[r2SCAN meta-GGA] In-Ga-O in the amorphous phase (In:Ga at. ratio 1:5), Ga atom (bonded to 4 O; to 5 O without the defect; 2.26 Å from the defect) at an O vacancy holding two H (charge +2; as one H on metal and a hydroxyl; the missing O was bonded to 3 Ga; nearest metals Ga at 1.9 Å, Ga at 2.2 Å, Ga at 2.3 Å, In at 3.5 Å and Ga at 3.7 Å) (remark: not checked against measurements; a learned potential made the glass; without the cell's charged background, about 0.2 eV higher per unit of positive charge; with the core hole its sign may differ): initial-state Ga 1s core-level binding energy shift relative to the Ga average in the defect-free film = 0.46 eV, change in the atom's initial-state Ga 1s binding energy on introducing the defect = 0.41 eV
[rev-vdW-DF2] Si(100)-(2×1) surface made up of H–Si–Si–NH2 dimers with all NH2 groups on one side of the row, band of the C-C stretch of CH3 bonded to C (mixed with the N-C stretch of CH2 bonded to C and N; the lower in wavenumber of 2 such; 2 modes per cell) at the reacting site after the step N-H* + Hf(NEtMe)4 → N-Hf(NEtMe)3* + HNEtMe, computational cell 1.2 nm² in area (remark: not checked against measurements; the product may have lower forms): infrared intensity I_⊥ (per cell, field perpendicular to the surface plane) = 5.0 km/mol
[DD-r²SCAN] m-hafnia, substitutional Nb on the Hf site adjacent to substitutional Sn on the Hf site (Nb_Hf–Sn_Hf), energetically preferred configuration in each charge state (remark: the supercell may bias an open shell's anisotropy; not checked against measurements): lowest diagonal component of the elastic dipole tensor in its principal axes, for charge state -2 and a Fermi level at the valence band edge (positive if it swells the crystal) = 13.2 eV, median eigenvalue of P_ij for q = -2 and E_F = E_v (positive = lattice expansion) = 15.4 eV, P_1 in the -2 charge state for E_F = E_v (elastic dipole principal values ordered P_1 ≥ P_2 ≥ P_3, positive for dilatation of the crystal) = 25.7 eV
[r²SCAN with semicore states] amorphous InGaZnO4 quenched at 3 K/ps, O atom (bonded to 1 In, 1 Ga and 1 Zn at 1.82 to 2.20 Å), undefected host, quenched structure no. 6 (remark: such values missed their lab check; a learned potential made the glass): nuclear quadrupole coupling constant C_Q of ¹⁷O = -2.67 MHz
[r2SCAN meta-GGA] •Ge≡Ge3 defect near the GeO2/Ge(110) interface, 0.9 Å deep in Ge, measured from interface 1 (remark: one site in one model; one charge is only metastable; the same calculation in HSE06 failed its lab check on Si and SiC): (+1/0) charge transition level above the Ge VBM = -0.40 eV, (0/-1) charge transition level above the Ge VBM = -0.10 eV
[r²SCAN+rVV10] Si0.5Ge0.5(100)-(2×1):Cl (one Cl per dimer atom), etch step (*Si)GeCl3 + *Si-Cl → *Si-*Si + GeCl4(g), where the two that stay were already bonded before the step (GeCl4 leaving, with a neighbour's Cl; once the site has reacted with 2 HCl), Ge site with initial Ge-Cl bond lengths of 2.15, 2.16 and 2.16 Å and Ge-Si of 2.45 Å, cleavage of the 2.45 Å bond, 1.22 nm² surface cell (remark: includes the strain of a crowded layer; its k-points omit Γ, so the gap may be too wide; may include the relief of strain in an etched pit; one random arrangement of the alloy): position of the slab's highest occupied electronic level after the step and loss of any gaseous product (vacuum level set to zero) = -6.29 eV, slab LUMO energy vs. vacuum after reaction, with any gas-phase product removed = -5.24 eV
[rev-vdW-DF2] the reaction SiH3N(CH3)2* → SiH2N(CH3)2* + H* on Si-terminated tetragonal WSi2(112) precovered with 14.5 F per nm², 1.24 nm² cell (remark: this method missed its lab check on clean surfaces' barriers; the layer has a lower arrangement that the search missed; the surface itself rearranges; the layer rearranges into a higher form than its reference, and a lower one may exist; may include a further rebuilding of the surface; it binds differently on the clean surface): transition-state destabilisation relative to the clean surface, both energies referenced to the gas (positive = less stable) = 1.06 eV
[harmonic transition-state theory on RPBE//rev-vdW-DF2] MoSi2(112) surface reaction MoCl4* → MoCl3* + Cl* (tetragonal structure, Si-terminated slab, 8.1 at./nm² of preadsorbed Cl), slab area 1.24 × 10⁻¹⁴ cm² per cell (remark: the layer has a lower arrangement that the search missed; the surface itself rearranges; may include a further rebuilding of the surface; no saddle, and the path may rise further; may be too fast, as any rise to the separated fragments isn't counted): log10 of the reactive uptake coefficient at 300 °C, excluding site blocking by the layer = -45.9
[transition-state theory on HSE06-D3(BJ)//r²SCAN+rVV10] α-cristobalite SiO2(101) with 4.9 single silanols per nm², reaction O-AlMeCl* + H → O-AlCl* + CH4 (ligand's removal by a hydrogen atom; following O-H* + AlMe2Cl → O-AlMeCl* + CH4; the grafted Al is bonded to one O and one OH of the surface), 1.63 nm² cell (remark: not checked against measurements): log10 of the barrier-crossing rate in s⁻¹ per vacant site from the gas phase at 100 °C and 1 Torr = -8.3, log10 of the barrier-crossing rate in s⁻¹ per vacant site from the gas phase at 200 °C and 1 Torr = -5.4, log10 of the barrier-crossing rate in s⁻¹ per vacant site from the gas phase at 300 °C and 1 Torr = -3.5, log10 of the barrier-crossing rate in s⁻¹ per vacant site from the gas phase at 400 °C and 1 Torr = -2.2
[r²SCAN with semicore states] Ga-Zn-O in the amorphous phase (Ga:Zn at. ratio 1:5), O atom (bonded to 4 Zn at 1.92 to 2.00 Å) (the higher in coupling of 2 such), undefected host, quenched structure no. 7 (remark: such values missed their lab check; a learned potential made the glass): nuclear quadrupole coupling constant C_Q of ¹⁷O = 4.06 MHz
[r2SCAN meta-GGA] AlAs (aluminum arsenide), vacant As site adjacent to the H interstitial (Va_As–H_i), charge 0, C2v symmetry, local vibrational mode: the 7th highest of 7, mostly of atoms other than the defect's H, in a phonon gap (remark: its lab check passed, but had no case like this; the cell may be too small; may depend on the cell's size and k-points): harmonic wavenumber = 226 cm^-1
[r2SCAN meta-GGA] amorphous In-Ga-Zn oxide (In:Ga:Zn = 5:1:6), O atom (bonded to 2 In and 2 Zn; 3.06 Å from the defect) at interstitial H (charge -1; as a hydroxyl; nearest metals Zn at 2.3 Å, Zn at 2.6 Å, In at 2.7 Å, In at 2.9 Å and In at 2.9 Å) (remark: such values missed their lab check; a learned potential made the glass; it may ionize in a larger cell; metals trap two of the electrons, and in HSE06 such forms are almost never as stable as charge +1; includes a lasting rearrangement of the glass): nuclear quadrupole coupling constant C_Q of ¹⁷O = 4.39 MHz, quadrupole asymmetry parameter η = 0.24
[r²SCAN+rVV10] clean (111) surface of rhodium, C atom (in a molecule with no bond to the surface; bonded to H, N and 2 C; one of 2 alike) of intact adsorbed SiH3(NiPr2), 1.01 nm⁻² coverage (remark: at best metastable, as a reacted form is lower): length of the C–H bond = 1.11 Å, length of the C–N bond = 1.47 Å, internuclear distance of the carbon-carbon bond = 1.52 Å, height above the topmost non-hydrogen atom of the adsorbate-free surface = 3.3 Å
[rev-vdW-DF2] the reaction Cu(acac)2(g) → Cu(s) + 15/8 CH3CCH(g) + 2 CH2CO(g) + 3/8 CO2(g) + 5/4 H2O(g), acac: acetylacetonate (remark: this method missed its lab check, putting depositions too far uphill): reaction energy (electronic) = 5.67 eV, reaction Gibbs energy at 200 °C with all gaseous species at partial pressures of 1 bar = 1.66 eV, reaction Gibbs energy at 300 °C with all gaseous species at partial pressures of 1 bar = 0.92 eV, reaction Gibbs energy at 400 °C with all gaseous species at partial pressures of 1 bar = 0.18 eV
[r²SCAN+rVV10] bare β-Si3N4(10-10), surface Si atom (bonded to 3 N, and to N of the adsorbate; 0.4 Å above the adsorbate-free surface's top heavy atom) beside reacted aniline (split into C6H6N (on Si) and H (on N)), coverage 0.76 per nm² (remark: other products may be lower): shortest Si–N bond length = 1.69 Å, largest bond length d(Si–N) = 1.72 Å, Si(surface)-N(adsorbate) bond distance = 1.78 Å
[r2SCAN meta-GGA] rhombohedral perovskite LAO, substitutional Cu on the Al site (Cu_Al), net magnetization 1 μB (q = +1), 2 μB (q = 0): generalised configuration coordinate offset ΔQ between the +1 and 0 charge states = 1.34 amu^½ Å, maximum displacement of any atom between the q = +1 and q = 0 geometries = 0.07 Å
[HISS] a regular Si-Si bond with added H near the interface of SiO2 on relaxed Si0.5Ge0.5(001), 0.7 Å into the Si0.5Ge0.5 from interface 2 (remark: one site in one model; a metastable level in HSE06; the same calculation in HSE06 missed its lab check): thermodynamic charge-state transition energy (+1/0) from the valence band top of Si0.5Ge0.5 = 0.67 eV
[HSE06 on r²SCAN geometries] amorphous In-Ga-Zn oxide (In:Ga:Zn = 2:1:2), In atom (with a share of the trapped electrons; neighbours O at 2.06, 2.21 and 2.33 Å; nearest metal Ga at 2.70 Å; 2.45 Å from the defect) at interstitial H (charge -1; as a hydroxyl; nearest metals Zn at 2.3 Å, Zn at 2.4 Å, In at 2.4 Å, Zn at 2.5 Å and Ga at 3.3 Å) (remark: such values missed their lab check, which had only other elements; a learned potential made the glass; it may ionize in a larger cell; metals trap two of the electrons, and in HSE06 such forms are almost never as stable as charge +1): ¹¹⁵In NQCC (C_Q) = -412 MHz, quadrupole asymmetry parameter η = 0.42
[r²SCAN+rVV10 on rescaled rev-vdW-DF2 geometries] substitutional Zr at a lattice site 2.3 Å below the stepped Ru(10-15) surface (remark: the same calculation in rev-vdW-DF2 missed its lab check on pure metals): substitution energy of Zr for Ru relative to bulk Zr and bulk Ru = -0.90 eV, E_seg (vs. equivalent site 3.9 Å deep, negative when this site is preferred) = -0.25 eV
[r2SCAN meta-GGA] Pt2Si (diplatinum silicide) (I4/mmm, #139), substrate-free layer, 0.33 nm thick, parallel to the (101) plane, 3 atomic layers thick, Pt surface and Si subsurface layers on each side, 0.82 Å apart before relaxation (remark: this method missed its lab check on elements' work functions): work function Φ = 5.31 eV
[LC-ωPBE-D3(BJ)/SMD//B3LYP-D4] reaction of In(OH)2(H2O)-OSn(OH)3 with HF2⁻ in water breaking the In-O bond (cluster model of an In, Ga, Zn or Sn oxide such as IGZO or ITO), 3 additional explicit water molecules, 1 M etchant, alternative to the lowest pathway found, incoming group binds to the metal first (remark: this method missed its lab check; the metal has fewer neighbors than in many solids, so may react far more easily than its film; the metal may hold too few waters; ωB97M-V's barriers on metals are below measured ones; forms with a further bridge, which can be much lower, were left out): overall free-energy barrier ΔG‡ (25 °C, largest climb from the reactants or any earlier minimum) = 55.5 kJ/mol
[r²SCAN+rVV10] Y2Si2O7 glass, reaction Si-O + HF → Si-F + H-O of one molecule with one Si-O bond, one low-TS site: 1.61 Å Si–O bond, target Si with 4 O nearest neighbours, departing O with 1 Si and 2 Y nearest neighbours at angles of 88° and 141° to the bond, after reaction (product) (remark: a learned potential made the glass; other bonds change too; the molecule splits at another bond first; the attacked bond doesn't fully break): internuclear distance r between the attacked silicon and the leaving oxygen = 1.75 Å, Si–F_mol distance at the attacked Si = 1.86 Å, F(molecule)–H(transferred) distance = 2.22 Å, r(leaving O···transferred H) = 0.99 Å
[LC-ωPBE-D3(BJ)/SMD//B3LYP-D4 with no outer waters and a literature proton hydration energy] [Cu(C5H7O2)2(H2O)2](aq) + e⁻ ⇌ [Cu(C5H7O2)2]⁻(aq) + 2 H2O, ligand, in any protonation state: acetylacetonate (remark: the same calculation in ωB97M-V/SMD missed its lab check; the method's mean absolute error on like measurements is 0.44 V): standard half-cell reduction potential versus SHE = -0.19 V
[rev-vdW-DF2] H2(a) → 2 H(a) over Ir(211) predosed with O to 9.1 atoms/nm², slab area 1.09 × 10⁻¹⁴ cm² per cell (remark: this method missed its lab check on clean surfaces' barriers; the layer has a lower arrangement that the search missed; the search may have missed a lower arrangement of the layer; the saddle is mainly another motion than the bond's breaking): transition-state energy referenced to the vapour-phase reactant = 0.03 eV